compound; case; theory; remark; energy of the Γ valley above the CBM (undoped) [eV]; doping-induced change in the conduction valley offset E_Γ − E_c [eV]; energy above the CBM of the electron valley 0.81 of the way from the zone center to X, without doping [eV]; doping-induced change in the Δ-valley energy (k = 0.81 ΓX) relative to the conduction band edge [eV]
Fd-3m Ge_(1−x)Al_x with x = 0.781% (3.4×10²⁰ substitutional Al atoms per cm³); periodic array of neutral dopants, at the undoped r2SCAN lattice, no spin-orbit coupling, conduction band edge taken at L; LAK on r²SCAN geometries; not checked against measurements; 0.032; 0.004; 0.300; -0.006
Fd-3m Ge_(1−x)Te_x with x = 1.85% (8.1×10²⁰ substitutional Te atoms per cm³); periodic array of neutral dopants, at the undoped r2SCAN lattice, no spin-orbit coupling, conduction band edge taken at L; LAK on r²SCAN geometries; not checked against measurements; 0.032; 0.141; 0.300; 0.065
Ge (Fd-3m) with Sb on 1.56% of the Ge sites (6.8×10²⁰ cm⁻³); periodic array of neutral dopants, at the undoped r2SCAN lattice, no spin-orbit coupling, conduction band edge taken at L; LAK on r²SCAN geometries; not checked against measurements; 0.032; 0.017; 0.301; -0.013